## Ga_Zn at the 180° (21-30) domain wall in wurtzite ZnO, IDB* domain wall, kink-to-kink distance 2½ cells, step carried by the kinks already present, charge state q = +1, planar defect density of 1 per 89 Å² of wall
r2SCAN+rVV10 results
shortest bond of Ga (at its best place at the wall): 1.85 Å
Bader charge of Ga (at its best place at the wall): 1.91 e
shortest bond of Ga (in its preferred domain): 1.86 Å
Bader charge of Ga (in its preferred domain): 1.91 e

## Ga-for-Zr substitution at the (010)-plane 180° ferroelectric domain wall in o-phase (Pca2_1) ZrO2, Pbca-type wall (tetragonal X_2⁻ mode changes sign, polar layers in register), net charge -1, defect at fractional position (0, 0, 0) of the nonpolar parent, wall area 54 Å² per defect
r2SCAN+rVV10 results
shortest bond of Ga (at its best place at the wall): 1.94 Å
Bader charge of Ga (at its best place at the wall): 2.01 e
shortest bond of Ga (in its preferred domain): 1.94 Å
Bader charge of Ga (in its preferred domain): 2.01 e